## pristine platinum (111) substrate, surface Pt atom (bonded to 9 Pt, and to Mo of the adsorbate; 0.1 Å above the adsorbate-free surface's top heavy atom) beside the adsorbed product of the step MoO2Cl2 → MoO2Cl* + Cl*, θ = 0.94 nm⁻²
r2SCAN+rVV10 results
remark: the program warned about the relaxation's electronic state; the product may have lower forms
shortest Pt-Pt bond distance: 2.70 Å
longest Pt–Pt bond: 2.94 Å
d(Pt–Mo_ads): 2.48 Å